Computed values

* tetragonal WSi2 (001)/orthorhombic SrGa2Te4 (010): r²SCAN+rVV10 with HSE06 band edges (remark: this method failed a lab check: a barrier's change between two metals on one substrate) Schottky barrier to the conduction band 0.12 eV, Schottky barrier to the valence band 0.72 eV
* amorphous SiO2 on monolayer MoSe2: dielectric-dependent PBE0 (remark: a learned potential made the glass; this method failed its lab check) computed E_g of the dielectric 9.830 eV
* Al0.5Ga0.5N–Al0.3125Ga0.6875N heterointerface, strained to Al0.5Ga0.5N (0001): HSE06 + SOC (remark: this method failed a lab check: barrier for holes) valence band offset E_v(Al0.5Ga0.5N) − E_v(Al0.3125Ga0.6875N) -0.163 eV
* film of cubic CaO (100) on orthorhombic BaTiO3 (010): r²SCAN+rVV10 work of separation per unit area 0.67 J m⁻², minimum atom–atom distance between film and substrate 2.28 Å, interfacial dipole energy -0.54 eV
* F-43m CuI(110) on I-42d CuAlTe2(110): HSE (remark: not checked against measurements) valence band offset E_v(CuI) − E_v(CuAlTe2) -0.37 eV, conduction band offset E_c(CuI) − E_c(CuAlTe2) 0.07 eV
* largely disordered AgAl in contact with HfO2, interfacial oxygen 7 nm⁻²: r²SCAN (remark: a learned potential made the glass) Φ_m,vac (separated metal slab) 5.165 eV
* LaGaO3–AgTaO3 heterointerface, strained to AgTaO3 (001): a dielectric-dependent hybrid + SOC (remark: this method failed a lab check: barrier for electrons) conduction band offset E_c(AgTaO3) − E_c(LaGaO3) -1.735 eV
* a-SiO2/largely crystalline HfO2 with a layer of (Sr,V)O_x, Sr:V = 50:50: r²SCAN with HSE06's opening (remark: a learned potential made the glass) computed slab energy gap (E_c − E_v) 3.234 eV
* Cr3Re in contact with SiO2: r²SCAN (remark: a learned potential made the glass) effective work function of the metal on the dielectric 4.038 eV, Φ_m,vac (separated metal slab) 4.097 eV
* Sn-terminated CaSnO3 (010)/Au (111) interface: r²SCAN+rVV10 (remark: this method failed a lab check: a work of adhesion's change between two substrates) interface separation energy 1.17 J m⁻², W_ad (capped at 2γ_metal) 1.17 J m⁻², Young's contact angle 92 °
* La0.5Bi0.5ScO3/K0.5Na0.5NbO3 on La0.5Y0.5Al0.25Lu0.75O3(001): a dielectric-dependent hybrid + SOC valence band offset E_v(La0.5Bi0.5ScO3) − E_v(K0.5Na0.5NbO3) 0.709 eV, computed bandgap of La0.5Bi0.5ScO3 3.837 eV, computed bandgap of K0.5Na0.5NbO3 2.883 eV
* film of hexagonal Hf2S (0001) on monoclinic Nb2O5 (100): r²SCAN+rVV10 minimum atom–atom distance between film and substrate 1.98 Å, interfacial dipole energy -0.75 eV
* zircon-type HfSiO4 (100) with a cubic BAs (111)B overlayer: r²SCAN+rVV10 with HSE06 band edges valence band offset E_v(BAs) − E_v(HfSiO4) 5.08 eV, conduction band offset E_c(BAs) − E_c(HfSiO4) -0.46 eV
* Zr0.7Zn0.3O1.24N0.31/4H-SiC gate stack: r²SCAN with hybrid band edges (remark: a learned potential made the glass) valence band discontinuity (hole barrier) 1.035 eV
* film of monoclinic NdS2 (100) on cubic BAs (110): r²SCAN+rVV10 work of separation per unit area 0.56 J m⁻², minimum atom–atom distance between film and substrate 1.96 Å, interfacial dipole energy -0.35 eV
* largely disordered TlZr on amorphous HfO2 with 7 O/nm² between them: r²SCAN with HSE06 band edges (remark: a learned potential made the glass; doubtful) Schottky barrier to the valence band 4.149 eV